ωB97M-V//ωB97X-D3(BJ) predicts that the vapor-phase conversion of Al(CH3)2Cl and Si2H6 into AlH(CH3)2 and SiH3SiH2Cl by exchange of ligands (remark: not checked against measurements; the saddle lies below the separated products) has an activation enthalpy at 298 K (from separated reactants, singlet path) of 77.9 kJ/mol.

rev-vdW-DF2 on r²SCAN+rVV10 geometries gives the reaction Si-CH3 + H2S → Si-SH + CH4 of one molecule with one Si-CH3 bond in non-crystalline SiCN hydrogenated to 39 at.% H (cell formula Si36N22C28H54) (for one 1.85 Å bond taken as typical, with C (coordinated to 3 H and 1 Si, at 110°, 111° and 111° to the bond) displaced from the attacked Si (coordinated to 1 H, 2 N and 1 C)) (remark: barely checked against measurements; the glass is a bond-switching model; probably about 0.2 eV too low, to judge by coupled cluster on molecules) a transition-state energy (relative to the free gas and the empty glass) of 1.97 eV and an activation barrier (from the molecule's lowest state beside the bond) of 2.45 eV.